Calculations on YSiO (space group R-3m) with GW (G₀W₀@r2SCAN) yield a calculated direct band gap of 1.565 eV and a median of the energy distribution of optical transitions of 4.542 eV.
With r2SCAN+D4, we obtain for MgHg2Zn3Te6 (space group Pmm2) (at 2 GPa) a mean atomic volume of 30.0 Å³ per atom.